First-principles data

the reaction MoI4* + SiI3* → MoI3* + SiI4* on Si-terminated Mo3Si(110) was studied in harmonic transition-state theory on optB88-vdW//rev-vdW-DF2 (remark: the same calculation in rev-vdW-DF2 missed its lab check on barriers; close to its periodic image, so may depend on the cell's size), where its log10 of the forward rate constant in s⁻¹ (200 °C, per site at unit coverages) equals 3.6, its log10 of the forward rate constant in s⁻¹ (300 °C, per site at unit coverages) equals 5.2, its log10 of the forward rate constant in s⁻¹ (400 °C, per site at unit coverages) equals 6.3 and its log10 of the backward rate constant in s⁻¹ (300 °C, per site at unit coverages) equals 2.8. Within harmonic transition-state theory on optB88-vdW//rev-vdW-DF2, the dissociation step Al(N(CH<sub>3</sub>)<sub>2</sub>)I_ads → Al(N(CH<sub>3</sub>)<sub>2</sub>)_ads + I_ads at the Al/Sc-terminated (111) face of Al<sub>3</sub>Sc (remark: the same calculation in rev-vdW-DF2 missed its lab check on barriers) is found to have a log10 of the forward rate constant in s⁻¹ (200 °C) of 10.6, a log10 of the forward rate constant in s⁻¹ (300 °C) of 11.2, a log10 of the forward rate constant in s⁻¹ (400 °C) of 11.6 and a log10 of the backward rate constant in s⁻¹ (300 °C, per site at unit coverages) of 11.1. Within harmonic transition-state theory on RPBE//rev-vdW-DF2, BBB* -> B2* + B* on IrSi(011) with Si termination, in the b < a < c setting (remark: the saddle has no imaginary mode on a rigid slab) is found to have a log10 of the forward rate constant in s⁻¹ (200 °C) of 5.9, a log10 of the forward rate constant in s⁻¹ (300 °C) of 7.1, a log10 of the forward rate constant in s⁻¹ (400 °C) of 8.0 and a log10 of the backward rate constant in s⁻¹ (300 °C, per site at unit coverages) of 9.1. Within harmonic transition-state theory on rev-vdW-DF2, CHCHC(O)CHCCHC(ads) → CCHC(O)CHCCHC(ads) + H(ads) on the Ru(0001) surface (remark: this method missed its lab check on barriers) is found to have a log10 of the forward rate constant in s⁻¹ (200 °C) of 11.4, a log10 of the forward rate constant in s⁻¹ (300 °C) of 11.7, a log10 of the forward rate constant in s⁻¹ (400 °C) of 12.0 and a log10 of the backward rate constant in s⁻¹ (300 °C, per site at unit coverages) of 7.9. Within harmonic transition-state theory on RPBE//rev-vdW-DF2, the reaction AlI3* → AlI2* + I* on Al-terminated Al3Ta(110) is found to have a log10 of the forward rate constant in s⁻¹ (200 °C) of 9.7, a log10 of the forward rate constant in s⁻¹ (300 °C) of 10.2, a log10 of the forward rate constant in s⁻¹ (400 °C) of 10.5, a log10 of the backward rate constant in s⁻¹ (300 °C, per site at unit coverages) of 11.0 and a log10 of the reaction probability per collision from the gas (300 °C) of 0.0. the reaction Si3H8* → SiH3SiH2SiH2* + H* on Si-terminated tetragonal MoSi2(112) precovered with 16.9 Si per nm² (1.24 nm² cell) was studied in harmonic transition-state theory on r²SCAN+rVV10//rev-vdW-DF2 (remark: the same calculation in rev-vdW-DF2 missed its lab check on clean surfaces' barriers; the surface itself rearranges; the layer rearranges into a lower form than its reference; the layer has a lower arrangement that the search missed; counts from the reactant's rearranged layer), where its log10 of the forward rate constant in s⁻¹ (200 °C) equals 6.3, its log10 of the forward rate constant in s⁻¹ (300 °C) equals 7.3, its log10 of the forward rate constant in s⁻¹ (400 °C) equals 7.9 and its log10 of the backward rate constant in s⁻¹ (300 °C, per site at unit coverages) equals -5.3. Within harmonic transition-state theory on optB88-vdW//rev-vdW-DF2, PF<sub>3</sub>(a) → PF<sub>2</sub>(a) + F(a) on RhAl(110)-Al/Rh (remark: the same calculation in rev-vdW-DF2 missed its lab check on barriers) is found to have a log10 of the forward rate constant in s⁻¹ (200 °C) of 4.6, a log10 of the forward rate constant in s⁻¹ (300 °C) of 6.1, a log10 of the forward rate constant in s⁻¹ (400 °C) of 7.2, a log10 of the backward rate constant in s⁻¹ (300 °C, per site at unit coverages) of 3.3 and a log10 of the reaction probability per collision from the gas (300 °C) of 0.0. the reaction Ni(cyclo[C(CHCH3)CHCHCHCH])(EtCp)* → Ni(EtCp)* + cyclo[C(CHCH3)CHCHCHCH]* on Ni-terminated δ-Ni2Si(100) (axes b < a < c) was studied in harmonic transition-state theory on optB88-vdW//rev-vdW-DF2 (remark: the same calculation in rev-vdW-DF2 missed its lab check on barriers; the saddle has no imaginary mode on a rigid slab; the barrier may be too low, as DFT didn't follow the whole path), where its log10 of the forward rate constant in s⁻¹ (200 °C) equals 7.0, its log10 of the forward rate constant in s⁻¹ (300 °C) equals 8.0, its log10 of the forward rate constant in s⁻¹ (400 °C) equals 8.7 and its log10 of the backward rate constant in s⁻¹ (300 °C, per site at unit coverages) equals 5.2. Within harmonic transition-state theory on rev-vdW-DF2, CH<sub>3</sub>NH<sub>2</sub>* dissociation into CH<sub>3</sub>* and NH<sub>2</sub>* on the Ni/Si-terminated NiSi(111) surface (remark: this method missed its lab check on barriers) is found to have a log10 of the forward rate constant in s⁻¹ (200 °C) of -2.2, a log10 of the forward rate constant in s⁻¹ (300 °C) of 0.8, a log10 of the forward rate constant in s⁻¹ (400 °C) of 3.0, a log10 of the backward rate constant in s⁻¹ (300 °C, per site at unit coverages) of -11.0 and a log10 of the reaction probability per collision from the gas (300 °C) of -3.8. Within harmonic transition-state theory on RPBE//rev-vdW-DF2, the reaction TaF3* → TaF2* + F* on Si-terminated TaSi2(10-12) is found to have a log10 of the forward rate constant in s⁻¹ (200 °C) of 9.3, a log10 of the forward rate constant in s⁻¹ (300 °C) of 10.0, a log10 of the forward rate constant in s⁻¹ (400 °C) of 10.5, a log10 of the backward rate constant in s⁻¹ (300 °C, per site at unit coverages) of 5.7 and a log10 of the reaction probability per collision from the gas (300 °C) of 0.0. the reaction Si(CH3)3(N(CH3)2)* → Si(CH3)2(N(CH3)2)* + CH3* on W(110) was studied in harmonic transition-state theory on rev-vdW-DF2 (remark: this method missed its lab check on barriers), where its log10 of the forward rate constant in s⁻¹ (200 °C) equals 5.9, its log10 of the forward rate constant in s⁻¹ (300 °C) equals 6.8, its log10 of the forward rate constant in s⁻¹ (400 °C) equals 7.5, its log10 of the backward rate constant in s⁻¹ (300 °C, per site at unit coverages) equals -6.0 and its log10 of the reaction probability per collision from the gas (300 °C) equals -2.2. Within harmonic transition-state theory on RPBE//rev-vdW-DF2, the elementary step CN_ads → C<sub>ads</sub> + N_ads at the Al-terminated RuAl(100) surface is found to have a log10 of the forward rate constant in s⁻¹ (200 °C) of -15.8, a log10 of the forward rate constant in s⁻¹ (300 °C) of -11.1, a log10 of the forward rate constant in s⁻¹ (400 °C) of -7.8 and a log10 of the backward rate constant in s⁻¹ (300 °C, per site at unit coverages) of -1.0. Within harmonic transition-state theory on RPBE//rev-vdW-DF2, the Langmuir–Hinshelwood reaction between Mo(NH)Br* and H* giving Mo(NH)* and HBr* on Mo/N-terminated beta-Mo<sub>2</sub>N(001) (remark: probably too high; only an estimate, as no saddle converged) is found to have a log10 of the forward rate constant in s⁻¹ (200 °C, per site at unit coverages) of -15.4, a log10 of the forward rate constant in s⁻¹ (300 °C, per site at unit coverages) of -10.1 and a log10 of the forward rate constant in s⁻¹ (400 °C, per site at unit coverages) of -6.4. Within harmonic transition-state theory on optB88-vdW//rev-vdW-DF2, the reaction AlH* → Al* + H* on Rh(111) (remark: the same calculation in rev-vdW-DF2 missed its lab check on barriers; an earlier saddle may be higher) is found to have a log10 of the forward rate constant in s⁻¹ (200 °C) of 11.5, a log10 of the forward rate constant in s⁻¹ (300 °C) of 11.8, a log10 of the forward rate constant in s⁻¹ (400 °C) of 12.0 and a log10 of the backward rate constant in s⁻¹ (300 °C, per site at unit coverages) of 11.3. the surface reaction CH<sub>3</sub>CH<sub>2</sub>CH<sub>2</sub>(a) → CH<sub>3</sub>CH<sub>2</sub>CH(a) + H(a) on the Si termination of HfSi(210) (unit cell axes b < c < a) was studied in harmonic transition-state theory on rev-vdW-DF2 (remark: this method missed its lab check on barriers), where its log10 of the forward rate constant in s⁻¹ (200 °C) equals 6.9, its log10 of the forward rate constant in s⁻¹ (300 °C) equals 7.9, its log10 of the forward rate constant in s⁻¹ (400 °C) equals 8.6 and its log10 of the backward rate constant in s⁻¹ (300 °C, per site at unit coverages) equals 3.9. the surface reaction H<sub>2</sub>O_ads + Cl_ads → HCl_ads + OH_ads on Si-terminated tetragonal WSi<sub>2</sub>(112) was studied in harmonic transition-state theory on rev-vdW-DF2 (remark: this method missed its lab check on barriers; a lower minimum lies just before the saddle), where its log10 of the forward rate constant in s⁻¹ (200 °C, per site at unit coverages) equals 10.3, its log10 of the forward rate constant in s⁻¹ (300 °C, per site at unit coverages) equals 10.5 and its log10 of the forward rate constant in s⁻¹ (400 °C, per site at unit coverages) equals 10.7. Within harmonic transition-state theory on rev-vdW-DF2, the reaction Al(CH3CH(CH2)CH3)(dmap)* → Al(dmap)* + CH3CH(CH2)CH3* on Al-terminated θ-CuAl2(001) (dmap: 1-dimethylamino-2-propoxide) (remark: this method missed its lab check on barriers) is found to have a log10 of the forward rate constant in s⁻¹ (200 °C) of 6.1, a log10 of the forward rate constant in s⁻¹ (300 °C) of 7.3, a log10 of the forward rate constant in s⁻¹ (400 °C) of 8.1 and a log10 of the backward rate constant in s⁻¹ (300 °C, per site at unit coverages) of 9.3. the reaction CHNH* → CH* + NH* on Ru/Si-terminated CsCl-type RuSi(110) was studied in harmonic transition-state theory on optB88-vdW//rev-vdW-DF2 (remark: the same calculation in rev-vdW-DF2 missed its lab check on barriers), where its log10 of the forward rate constant in s⁻¹ (200 °C) equals 0.3, its log10 of the forward rate constant in s⁻¹ (300 °C) equals 2.4, its log10 of the forward rate constant in s⁻¹ (400 °C) equals 3.9 and its log10 of the backward rate constant in s⁻¹ (300 °C, per site at unit coverages) equals 1.6. CH<sub>3</sub>C(CH<sub>2</sub>)CH<sub>2</sub>(ads) → CH<sub>3</sub>C(CH)CH<sub>2</sub>(ads) + H(ads) on the Mo(110) surface was studied in harmonic transition-state theory on RPBE//rev-vdW-DF2, where its log10 of the forward rate constant in s⁻¹ (200 °C) equals 8.9, its log10 of the forward rate constant in s⁻¹ (300 °C) equals 9.7, its log10 of the forward rate constant in s⁻¹ (400 °C) equals 10.3 and its log10 of the backward rate constant in s⁻¹ (300 °C, per site at unit coverages) equals 5.7. Within harmonic transition-state theory on optB88-vdW//rev-vdW-DF2, the reaction Ir(acac)(CO)2* → Ir(CH3C(O)CC(CH3)O)(CO)2* + H* on Ir(111) precovered with 1.2 acac per nm² (1.61 nm² cell, acac: acetylacetonate) (remark: the same calculation in rev-vdW-DF2 missed its lab check on clean surfaces' barriers; may be too fast, as any rise to the separated fragments isn't counted) is found to have a log10 of the forward rate constant in s⁻¹ (200 °C) of 2.9, a log10 of the forward rate constant in s⁻¹ (300 °C) of 4.5, a log10 of the forward rate constant in s⁻¹ (400 °C) of 5.7 and a log10 of the reaction probability per collision from the gas (300 °C, if the layer doesn't block it) of 0.0. Within harmonic transition-state theory on r²SCAN+rVV10//rev-vdW-DF2, the formation of O* and Si* from SiO* on Si-terminated TiSi<sub>2</sub>(111) (Strukturbericht C54) (remark: the same calculation in rev-vdW-DF2 missed its lab check on barriers) is found to have a log10 of the forward rate constant in s⁻¹ (200 °C) of 8.7, a log10 of the forward rate constant in s⁻¹ (300 °C) of 9.4, a log10 of the forward rate constant in s⁻¹ (400 °C) of 10.0 and a log10 of the reaction probability per collision from the gas (300 °C) of 0.0. Within harmonic transition-state theory on optB88-vdW//rev-vdW-DF2, the reaction RhCp(CO)2* + H* → Rh(CO)2* + CpH* on Si-terminated MnP-type RhSi(011) (axes b < a < c) (remark: the same calculation in rev-vdW-DF2 missed its lab check on barriers; the path may rise further; a lower path, on which other bonds change too, may exist; only an estimate, as no saddle converged) is found to have a log10 of the forward rate constant in s⁻¹ (200 °C, per site at unit coverages) of 0.7, a log10 of the forward rate constant in s⁻¹ (300 °C, per site at unit coverages) of 2.8, a log10 of the forward rate constant in s⁻¹ (400 °C, per site at unit coverages) of 4.2 and a log10 of the backward rate constant in s⁻¹ (300 °C, per site at unit coverages) of -8.1. COOH(ads) → COH(ads) + O(ads) on the Cu(111) surface was studied in harmonic transition-state theory on RPBE//rev-vdW-DF2 (remark: probably too high; only an estimate, as no saddle converged), where its log10 of the forward rate constant in s⁻¹ (200 °C) equals -10.0, its log10 of the forward rate constant in s⁻¹ (300 °C) equals -5.8, its log10 of the forward rate constant in s⁻¹ (400 °C) equals -2.9 and its log10 of the backward rate constant in s⁻¹ (300 °C, per site at unit coverages) equals 8.0. TaH<sub>2</sub>_ad + H_ad → TaH_ad + H<sub>2</sub>_ad on TaN(10-11) (ε phase, N-terminated) was studied in harmonic transition-state theory on r²SCAN+rVV10//rev-vdW-DF2 (remark: the same calculation in rev-vdW-DF2 missed its lab check on barriers; freeing the products takes more than this barrier; an earlier saddle may be higher; a reactant or product has no intact minimum), where its log10 of the forward rate constant in s⁻¹ (200 °C, per site at unit coverages) equals -3.7, its log10 of the forward rate constant in s⁻¹ (300 °C, per site at unit coverages) equals -0.7 and its log10 of the forward rate constant in s⁻¹ (400 °C, per site at unit coverages) equals 1.5. Within harmonic transition-state theory on optB88-vdW//rev-vdW-DF2, Ir(CH<sub>3</sub>C(CH<sub>2</sub>)CH<sub>3</sub>)F<sub>5</sub>(ad) → IrF<sub>5</sub>(ad) + CH<sub>3</sub>C(CH<sub>2</sub>)CH<sub>3</sub>(ad) on IrAl(110) (Al/Ir termination) (remark: the same calculation in rev-vdW-DF2 missed its lab check on barriers; the path may rise further; only an estimate, as no saddle converged) is found to have a log10 of the forward rate constant in s⁻¹ (200 °C) of 9.8, a log10 of the forward rate constant in s⁻¹ (300 °C) of 10.3, a log10 of the forward rate constant in s⁻¹ (400 °C) of 10.6 and a log10 of the backward rate constant in s⁻¹ (300 °C, per site at unit coverages) of 3.7. the elementary step SiCl<sub>2</sub>I* + * → SiClI* + Cl* on CoSi<sub>2</sub>(111) with Si termination was studied in harmonic transition-state theory on optB88-vdW//rev-vdW-DF2 (remark: the same calculation in rev-vdW-DF2 missed its lab check on barriers), where its log10 of the forward rate constant in s⁻¹ (200 °C) equals 9.0, its log10 of the forward rate constant in s⁻¹ (300 °C) equals 9.7, its log10 of the forward rate constant in s⁻¹ (400 °C) equals 10.1 and its log10 of the backward rate constant in s⁻¹ (300 °C, per site at unit coverages) equals 10.5. HCHO(ads) → CH<sub>2</sub>(ads) + O(ads) on the Co(0001) surface was studied in harmonic transition-state theory on rev-vdW-DF2 (remark: this method missed its lab check on barriers), where its log10 of the forward rate constant in s⁻¹ (200 °C) equals 6.4, its log10 of the forward rate constant in s⁻¹ (300 °C) equals 7.6, its log10 of the forward rate constant in s⁻¹ (400 °C) equals 8.4, its log10 of the backward rate constant in s⁻¹ (300 °C, per site at unit coverages) equals 0.7 and its log10 of the reaction probability per collision from the gas (300 °C) equals -0.4. CH<sub>3</sub>OH(ads) → CH<sub>3</sub>O(ads) + H(ads) on the Ni(111) surface was studied in harmonic transition-state theory on rev-vdW-DF2 (remark: this method missed its lab check on barriers), where its log10 of the forward rate constant in s⁻¹ (200 °C) equals 5.5, its log10 of the forward rate constant in s⁻¹ (300 °C) equals 6.9, its log10 of the forward rate constant in s⁻¹ (400 °C) equals 7.8, its log10 of the backward rate constant in s⁻¹ (300 °C, per site at unit coverages) equals 1.9 and its log10 of the reaction probability per collision from the gas (300 °C) equals -4.4. CH<sub>3</sub>CH(a) → CH<sub>3</sub>C(a) + H(a) on CoSi(100)-Co/Si was studied in harmonic transition-state theory on r²SCAN+rVV10//rev-vdW-DF2 (remark: the same calculation in rev-vdW-DF2 missed its lab check on barriers; the slab's lower magnetic state isn't used), where its log10 of the forward rate constant in s⁻¹ (200 °C) equals 6.1, its log10 of the forward rate constant in s⁻¹ (300 °C) equals 7.4, its log10 of the forward rate constant in s⁻¹ (400 °C) equals 8.4 and its log10 of the backward rate constant in s⁻¹ (300 °C, per site at unit coverages) equals 8.9. CH<sub>2</sub>NCCH(a) → CHCNCH(a) + H(a) on CoAl(110)-Al/Co was studied in harmonic transition-state theory on optB88-vdW//rev-vdW-DF2 (remark: the same calculation in rev-vdW-DF2 missed its lab check on barriers), where its log10 of the forward rate constant in s⁻¹ (200 °C) equals 10.1, its log10 of the forward rate constant in s⁻¹ (300 °C) equals 10.7, its log10 of the forward rate constant in s⁻¹ (400 °C) equals 11.2, its log10 of the backward rate constant in s⁻¹ (300 °C, per site at unit coverages) equals 5.1 and its log10 of the reaction probability per collision from the gas (300 °C) equals 0.0.